DFT results

InAl2As3 (P3m1, No. 156) by PET-MAD-S 1.6 (machine-learned potential) -> shear modulus (Hill average) 33.74 GPa, Young's modulus (Hill average) 86.01 GPa, elastic constant C11 114.4 GPa, elastic constant C12 41.13 GPa, elastic constant C13 33.75 GPa, elastic constant C33 126.2 GPa
MnNi3O4 (P2/m, No. 10), +1% equibiaxial strain in (001) by GGA-PBEsol -> longest distance from O to its first shell of neighbours 2.131 Å, strain normal to the (001) plane -0.886 %
Ti2CuAl (Pmmm) by PET-OMat-S (machine-learned potential) -> formation energy -0.23 eV/atom
Y4Ti3SnO14 (R-3m, No. 166), [1-100]–[11-20] shear strain: +4.5% by GGA-PBEsol -> hole mass (harmonic mean over directions) 0.782 m_e, energy relative to the unstrained cell 8.095 meV/atom, shear stress 4.851 GPa
α-quartz BeF2 (P3121) by GGA-PBEsol -> lattice constant a 4.744 Å, lattice constant c 5.196 Å, density 2.313 g/cm³, mean distance to the nearest neighbour 1.552 Å, shortest distance from Be to another atom 1.552 Å [experimental value: a = 4.733, c = 5.179 Å (α-quartz type); BeF2 (amorphous): density = 1.986 g/cm³ (298 K)]
MnBiTe3 (C2/m, No. 12) by vdW-DF-C09 -> magnetic moment 0.00 μB/atom
Ir8Ge3Si (Pmm2) by revTPSS -> calculated band gap 0.00 eV
GaSe, sheet, +3% uniaxial strain in its plane, at right angles to a shortest lattice vector by GGA-PBE -> ionization potential 5.75 eV
Pt6TiSi2 (P-6), -2% biaxial strain in the (0001) plane by PET-OMat-S (machine-learned potential) -> energy relative to the unstrained cell 6.739 meV/atom, mean in-plane stress, positive in tension -3.661 GPa
TiRuO4 (P21/c, No. 14) by GGA-PBEsol -> density of states within about 0.4 eV of the Fermi level 0.648 states/eV per atom, spin polarisation near the Fermi level -12.45 %, largest spin moment on one atom 0.318 μB
B1 RbH by mBJ -> hole mass (harmonic mean over directions) 1.553 m_e
Fe2Co3Ni3 (P-4m2) by GGA-PBE -> density of states within about 0.2 eV of the Fermi level 0.779 states/eV per atom, spin polarisation near the Fermi level -60.89 %, largest spin moment on one atom 2.789 μB
ZrMoS4 (P-6m2, No. 187), -1.6% [0001] uniaxial strain by PBE+D3(BJ) (remark: doubtful) -> density of states within about 0.2 eV of the Fermi level 0.183 states/eV per atom
MnPtGa (F-43m, No. 216), at the lattice parameters of MnPtSb by GGA-PBEsol -> mean distance to the nearest neighbour 2.659 Å, mean distance from the Ga site to its 4 nearest neighbours 2.659 Å
LaCoO2S (Pmm2, No. 25) by rev-vdW-DF2 -> density 5.859 g/cm³, mean distance to the nearest neighbour 2.081 Å, lattice constant a 3.411 Å, lattice constant b 3.695 Å, lattice constant c 5.889 Å, mean distance from the La site to its 8 nearest neighbours 2.627 Å
Mg2SiO4 (P-3m1, No. 164), +2% [0001] uniaxial strain by r²SCAN -> hole mass (harmonic mean over directions) 3.612 m_e, energy relative to the unstrained cell 4.207 meV/atom, uniaxial stress, positive in tension 6.740 GPa